DFT results

Calculations on 21R-CSi [R3m, no. 160] with DFT (r2SCAN) yield a harmonic mean of the directional hole effective masses of 0.606 m_0. Experiment gives CSi (6H, P63mc) a hole mass of 1 m_e (single overall value).
With DFT (r2SCAN), we obtain for the Cs-Bi compound CsBi [P2_1/c, no. 14] a harmonic mean of the directional hole effective masses of 0.625 m_0.
With DFT (r2SCAN), we obtain for Ag2ZnSnS4 (silver zinc tin sulfide) [Pmn2_1, no. 31] a harmonic mean of the directional hole effective masses of 0.435 m_0 and an energy difference ΔE with respect to the I-4 phase of 11.05 meV per atom.
Calculations on cubic HfO2 [Fm-3m, no. 225] with DFT-LDA yield a harmonic mean of the directional hole effective masses of 0.705 m_0.
With DFT-LDA, we obtain for Ge2O3Zn [P4mm, no. 99] a harmonic mean of the directional hole effective masses of 0.871 m_0.
Calculations on CuBiS2 (copper bismuth sulfide) [Pnma, no. 62] (ε_biax = +3.6% in the (001) plane) with PBEsol+U yield a harmonic mean of the directional hole effective masses of 2.557 m_0.
Calculations on Zr2SiGeO8 [Pmmm] (-1.5% biaxial strain in the (010) plane) with DFT (r2SCAN) yield a harmonic mean of the directional hole effective masses of 2.371 m_0.
Calculations on Cu2PbO2 [C2/c] (-2.25% biaxial strain in the (010) plane) with DFT (r2SCAN) (remark: doubtful) yield a harmonic mean of the directional hole effective masses of 1.267 m_0.
Calculations on h-BN [P63/mmc] (+2% biaxial strain in the (0001) plane) with DFT-LDA (remark: doubtful) yield a harmonic mean of the directional hole effective masses of 0.925 m_0.
Calculations on ordered CuIn0.5Al0.5O2 [C2/m, no. 12] with DFT (PBEsol) (remark: doubtful) yield a harmonic mean of the directional hole effective masses of 2.958 m_0.
With DFT (r2SCAN), we obtain for Zn2PbTe3 (zinc lead telluride) [P3m1, no. 156] a harmonic mean of the directional hole effective masses of 0.420 m_0.
With BLYP, we obtain for Ge2ZrTiO6 [Fm-3m] (remark: doubtful) a harmonic mean of the directional hole effective masses of 1.671 m_0.